r²SCAN+D4 predicts that (C4H6O4)(Br2) in P-1 has a volume of 13 Å³ per atom.
DFT (r2SCAN) gives tetragonal SrCaAuIn7 in No. 99 a volume of 27 Å³ per atom.